Computed values

According to r2SCAN+rVV10, tetragonal Rb₂CdSnTe₄ in I-42m has a formation energy from the elements of -0.80 eV/atom.

According to r2SCAN meta-GGA, monoclinic B₅C₂N₅ in P2/c has a formation energy from the elements of -1.09 eV/atom.

According to r2SCAN meta-GGA, monoclinic BaAl₂HfO₆ in C2/c has a formation energy from the elements of -3.47 eV/atom.

According to HSE06 hybrid DFT, monoclinic CuZnAl₂Si₃BN₈ in Pc has a formation energy from the elements of -1.00 eV/atom.

According to r2SCAN+rVV10, hexagonal Ti₆CoSi₂ in P-62m has a formation energy from the elements of -0.55 eV/atom.

According to r2SCAN meta-GGA, cubic PdAl₂ in Im-3m has a formation energy from the elements of -0.53 eV/atom.

At the r2SCANh level, tetragonal Tl₄Sr₈AlNb₁₀ReO₄₀ in P4/m shows a formation energy from the elements of -2.84 eV/atom.

At the r2SCAN meta-GGA level, orthorhombic ReIr in Pmma shows a formation energy from the elements of -0.32 eV/atom.

At the r2SCAN meta-GGA level, rhombohedral Rb₂Ir₃O₈ in R-3m shows a formation energy from the elements of -1.05 eV/atom.

According to HSE06+D3, tetragonal Li₅SbTe in P4/mmm has a formation energy from the elements of -0.95 eV/atom.

According to r2SCAN+D4, trigonal Ra₂N in P-3m1 has a formation energy from the elements of -0.41 eV/atom.

According to r2SCAN meta-GGA, trigonal Sr₂CdS₃ in P-3m1 has a formation energy from the elements of -1.85 eV/atom.

According to r2SCAN+rVV10, orthorhombic KInGe₄Se₆S₄ in C222₁ has a formation energy from the elements of -0.53 eV/atom.

At the r2SCAN meta-GGA level, orthorhombic Hf₃TiO₂N₄ in Ibca shows a formation energy from the elements of -2.35 eV/atom.

At the r2SCAN meta-GGA level, ScAl(BO3)2 in R-3 shows a formation energy from the elements of -3.12 eV/atom.

According to r2SCAN meta-GGA, rhombohedral RbBe₂Al₇V₂O₁₈ in R-3m has a formation energy from the elements of -3.01 eV/atom.

At the r2SCAN meta-GGA level, hexagonal ZnMoN₂ in P6₃mc shows a formation energy from the elements of -0.43 eV/atom.

At the r2SCAN+U+rVV10 level, Ni2(Se2O7)(SeO4) in Amm2 shows a formation energy from the elements of -0.84 eV/atom.

At the r2SCAN meta-GGA level, tetragonal Fe₅CoGa₂ in P4/mmm shows a formation energy from the elements of -0.14 eV/atom.

According to r2SCAN meta-GGA, Ca2Hf3Ge4 in Pnma has a formation energy from the elements of -0.70 eV/atom.

According to r2SCAN+D4, Ga2SbS2 in P-3 has a formation energy from the elements of -0.59 eV/atom.

According to r2SCAN meta-GGA, tetragonal Ba₂Ag₅Ga₃ in P-4m2 has a formation energy from the elements of -0.29 eV/atom.

According to r2SCAN+rVV10, rhombohedral RbCrTe₂ in R-3m has a formation energy from the elements of -0.80 eV/atom.

According to r2SCAN meta-GGA, monoclinic B₂₃C₁₈N₂₃ in Cm has a formation energy from the elements of -0.95 eV/atom.